DFT results

## BiIn₂P [I4̄2d, no. 122]
HSE06 with spin-orbit coupling results
calculated energy gap: 0.06 eV

## La₂AsN(101̄4) surface [R3̄m, no. 166]
RPBE results
RPBE ΔE_ads(*C): 2.00 eV

## FrPrF4 [Pnma]
DFT-HSE06 results
remark: 4f levels left out
calculated energy gap: 8.23 eV

## ZnNa₂O₂ [P2₁/c, no. 14]
DFT-r2SCAN results
shear modulus G: 33 GPa
Young modulus: 84 GPa

## Sc₂YK₃Se₂S₄ [C2/m, no. 12], substitutional P on the S site (PS)
the study of a defect (r²SCAN, against HSE06's band edges) results
defect formation energy at mid-gap under the most favorable growth conditions: 1.15 eV

## AlCo₂Ta₂Sb [I4̄2d, no. 122]
r²SCAN+rVV10 results
compression modulus: 188 GPa

## AlScY [P6₃/mmc, no. 194]
DFT-r2SCAN results
remark: the magnetic order is undecided
highest magnetic moment on any atom: 0.19 Bohr magnetons
net magnetization: 0.10 T
unsigned degree of spin polarisation at E_F: 39 %
ferromagnetic stabilization energy relative to the lowest competing magnetic order: 1 meV per magnetic atom

## TiAl12 [Cmmm], (1131) surface
RPBE results
RPBE ΔE_ads(*N): -1.20 eV